r²SCAN+rVV10 shifted to the HSE06 gap gives triclinic C₁₄H₁₅BrN₂O (P1̄) a threshold energy for direct absorption of 1 per micrometer of 4.19 eV, a calculated E_onset − Eg of 0.04 eV, a threshold energy for direct absorption of 10 per micrometer of 4.19 eV, a direct optical absorption coefficient α at λ = 589 nm of 0.00 per μm and a theoretical maximum power conversion efficiency of a 0.5 μm thick solar cell from direct absorption of 0.0 %. r²SCAN shifted to the HSE06 gap predicts that tetragonal K₂Na₄Be₂O₅ (P4₂/mnm) has a threshold energy for direct absorption of 1 per micrometer of 4.63 eV, a calculated E_onset − Eg of 0.48 eV, a threshold energy for direct absorption of 10 per micrometer of 5.77 eV, a direct optical absorption coefficient α at λ = 589 nm of 0.00 per μm and a theoretical maximum power conversion efficiency of a 0.5 μm thick solar cell from direct absorption of 0.0 %.